Computed values

ZnGaAlTe4 [I-4] by r²SCAN+rVV10 -> quadrupole coupling size (Ga) 0.726 MHz, highest NQR line (Ga) 0.363 MHz, field gradient Vzz (Al) 0.15 ×10²¹ V/m², field gradient's asymmetry (Al) 0.00, quadrupole coupling size (Al) 0.533 MHz, highest NQR line (Al) 0.160 MHz
Ba3(BO3)P [P63/mmc, No. 194] by r2SCAN -> field gradient Vzz (O) -5.63 ×10²¹ V/m², field gradient's asymmetry (O) 0.65, quadrupole coupling size (O) 3.48 MHz, highest NQR line (O) 0.977 MHz